the reaction Hf(CH3O)(MeCp)2(CH3)* + H* → Hf(MeCp)2(CH3)* + CH3OH* on Si-terminated HfSi(210) (axes b < c < a) was studied in rev-vdW-DF2, where its Hf-O separation at the saddle point for the dissociating bond equals 2.41 Å, its O-H bond length in the transition state (forming bond) equals 1.24 Å, its absolute value of the transition-state imaginary frequency, frozen slab equals 1102 cm-1, its net Bader charge of the adsorbate at the transition state equals -0.05 e and its zero-point energy correction to the forward activation energy equals -0.04 eV.